formula; case; functional; remark; thermochemical threshold E_th(0 K) [eV]
dissociative (e,2e) ionization of gas-phase ZnH(NH2) to NH2⁺ and neutral ZnH; -; r²SCAN-D4//ωB97X-D3(BJ); not checked against measurements; 14.52
formation of the loosely bound complex BH2(OH2)⁻ and a free H atom by DEA to BH3(OH2) in the gas phase; -; B2GP-PLYP-D3(BJ)//ωB97X-D3(BJ); not checked against measurements; 0.76
gas-phase ion-pair formation e⁻ + Rh(acac)3 → Rh(acac)2⁺ + acac⁻ + e⁻; acac: acetylacetonato; r²SCAN-D4//ωB97X-D3(BJ); "not checked against measurements; a ground state's spin is unsure"; 7.62
gas-phase dissociative electron attachment e⁻ + SiCl3(OiPr) → SiCl3⁻ + OiPr; -; ωB97M-V//ωB97X-D3(BJ); not checked against measurements; 2.12
gas-phase ion-pair formation e⁻ + AlCl(OEt) → AlCl⁻ + OEt⁺ (rearranged) + e⁻; -; CCSD(T)//ωB97X-D3(BJ); not checked against measurements; 9.01
gas-phase dissociative ionization e⁻ + GeHMe3 → GeMe3 + H⁺ + 2 e⁻; -; PBE0-D3(BJ)//ωB97X-D3(BJ); not checked against measurements; 17.13
gas-phase dissociative ionization e⁻ + Ru(OMe)2 → Ru(OMe) + OCH3⁺ (rearranged) + 2 e⁻; -; CCSD(T)//ωB97X-D3(BJ); not checked against measurements; 10.77
gas-phase dissociative electron attachment e⁻ + SiMe2(SMe) → SiMe(SMe)⁻ + CH3; -; r²SCAN-D4//ωB97X-D3(BJ); not checked against measurements; 1.59
gas-phase dissociative ionization e⁻ + In(CH2SiMe3)Cl2 → InCl2⁺ + CH2SiMe3 + 2 e⁻; -; PBE0-D3(BJ)//ωB97X-D3(BJ); not checked against measurements; 10.80
GaF + I⁻ channel of DEA to gaseous GaFI; -; B2GP-PLYP-D3(BJ)//ωB97X-D3(BJ); not checked against measurements; -2.11
gas-phase dissociative ionization e⁻ + SiF4(thf) → SiF3(thf)⁺ + F + 2 e⁻; thf: tetrahydrofuran; PBE0-D3(BJ)//ωB97X-D3(BJ); not checked against measurements; 11.67
gas-phase ion-pair formation e⁻ + Se(iPr)2 → Se(iPr)⁻ + iPr⁺ + e⁻; -; ωB97M-V//ωB97X-D3(BJ); not checked against measurements; 7.93
the gas-phase dissociative ionization e⁻ + FeF(CO)4 → FeF(CO)3 + CO⁺ + 2 e⁻; -; B2GP-PLYP-D3(BJ)//ωB97X-D3(BJ); "not checked against measurements; a ground state's spin is unsure; spin-contaminated"; 15.54
dissociative (e,2e) ionization of gas-phase As(OH)3 to OH⁺ and neutral As(OH)2; -; B2GP-PLYP-D3(BJ)//ωB97X-D3(BJ); not checked against measurements; 16.80
the gas-phase dissociative ionization e⁻ + GeH(NH2) → GeH⁺ + NH2 + 2 e⁻; -; PBE0-D3(BJ)//ωB97X-D3(BJ); not checked against measurements; 11.53
gas-phase dissociative ionization e⁻ + ScH(OMe)2 → ScH(OMe) + OCH3⁺ (rearranged) + 2 e⁻; -; CCSD(T)//ωB97X-D3(BJ); not checked against measurements; 12.43
gas-phase dissociative electron attachment e⁻ + TiCp(NH2)3 → Ti(NH2)3 + Cp⁻; -; B2GP-PLYP-D3(BJ)//ωB97X-D3(BJ); not checked against measurements; 1.74
dissociative electron ionisation of an isolated WClBr molecule into WCl⁺, atomic bromine and 2 outgoing electrons; -; r²SCAN-D4//ωB97X-D3(BJ); "not checked against measurements; a ground state's spin is unsure"; 11.93
O2CH⁻ + TaCl4 fragmentation channel in DEA to gaseous TaCl4(O2CH); -; B2GP-PLYP-D3(BJ)//ωB97X-D3(BJ); not checked against measurements; 0.91
gas-phase dissociative ionization e⁻ + ZnCl(iPr-amd) → ZnCl⁺ + iPr-amd + 2 e⁻; iPr-amd: N,N'-diisopropylacetamidinato; PBE0-D3(BJ)//ωB97X-D3(BJ); not checked against measurements; 12.65
gas-phase ion-pair formation e⁻ + SnH2Me2 → SnHMe2⁺ + H⁻ + e⁻; -; ωB97M-V//ωB97X-D3(BJ); not checked against measurements; 9.13
gas-phase dissociative ionization e⁻ + MeSO3H → CH2SO2OH⁺ (as loosely held pieces) + H + 2 e⁻; parent molecule: methanesulfonic acid; ωB97M-V//ωB97X-D3(BJ); "not checked against measurements; DFT may falsely share the charge between the ion's pieces"; 11.12
gas-phase dissociative electron attachment e⁻ + HfCl3(OtBu) → HfCl3⁻ + OtBu; -; ωB97M-V//ωB97X-D3(BJ); not checked against measurements; 4.19
gas-phase ion-pair formation e⁻ + Ru(CO)3(NCMe) → Ru(CO)2(NCMe)⁻ + CO⁺ + e⁻; NCMe: acetonitrile; B2GP-PLYP-D3(BJ)//ωB97X-D3(BJ); not checked against measurements; 14.83